SrPd$_2$Bi$_2$ (space group P-1), substitutional antimony impurity at the bismuth site (5-fold site), 1/12 substitution by r2SCAN -> ΔE$_{sub}$ -0.60 eV
SrPdF$_6$ (11-20) (space group R-3m), 7.3 Å thin film by r2SCAN -> surface energy γ 0.24 J/m²
CaMg$_6$Y (space group P-6m2), neutral missing magnesium atom (site 2 of 2), pure-element reservoirs, 48-atom supercell by r2SCAN-L (remark: doubtful: it includes the strain energy of another functional's geometry) -> formation energy 1.04 eV
Pt$_2$Au$_3$Ag$_2$ (001) (space group C2/m), 17.0 Å thin film by EAM (force field) -> surface energy γ 1.05 J/m²
InGa3Se3S (space group Pm) by PET-OMat-S+D3(BJ) (machine-learned potential) -> softest optical mode frequency at q = 0 (negative if unstable) 42.06 1/cm
Pd$_{13}$Si$_2$ (010) (space group P-1), 12.0 Å thin film by r2SCAN+SOC -> work function Φ 4.71 eV
GdScO$_3$ (010) (space group P2$_1$/m), 7.7 Å thin film by r2SCAN -> computed bandgap 3.73 eV
MgNiF$_5$ (space group C2/c), neutral oxygen interstitial, pure-element reservoirs, 28-atom supercell by r2SCAN+rVV10 (remark: not the ground state; doubtful: it includes the strain energy of another functional's geometry) -> formation energy 2.18 eV
Nb$_2$Sn$_3$S$_6$Se$_4$ (space group P1), substitutional vanadium impurity at the tin site (next to 4 S and 2 Se), 1/6 substitution by HSE06+D3(BJ) (remark: doubtful: the moment doesn't fit the electron count, so bands are partly filled on this k-mesh) -> cell spin magnetic moment 2 μ_B, largest atomic spin magnetic moment 1.857 μ_B
Sc$_3$CoAl$_3$Sn$_2$ (space group P-62m) by PBEsol -> bulk modulus B 92 GPa
Pt2Te (space group C2/m), Pb substituting for Pt (8-fold site), 1 in 24 by r2SCAN (remark: doubtful) -> ΔE$_{sub}$ 0.67 eV
Co$_3$NiSi$_2$ (space group Pmn2$_1$), substitutional iridium impurity at the cobalt site (site 2 of 3), 1/12 substitution by HISS (remark: doubtful: the cells may be in different spin or electronic states, so their differences needn't come from the stated change) -> N(E) within ~0.4 eV of E$_F$ 0.198 states/eV per atom, spin polarization near E$_F$ 4.48 %, cell spin magnetic moment 14.18 μ_B, largest atomic spin magnetic moment 1.692 μ_B